## a-InGaZnO₄ (low density, 4.75 g/cc), O atom (bonded to 1 In, 1 Ga and 1 Zn; 2.41 Å from the defect) at an O vacancy (charge +2; the missing O was bonded to 1 In and 2 Ga; nearest metals Ga at 1.9 Å, Ga at 2.0 Å, In at 2.4 Å, Ga at 3.3 Å and Ga at 3.5 Å)
r2SCAN results
remark: such values missed their lab check; a learned potential made the glass
C_Q (e²qQ/h) of ¹⁷O: 4.21 MHz
quadrupolar asymmetry parameter η_Q: 0.19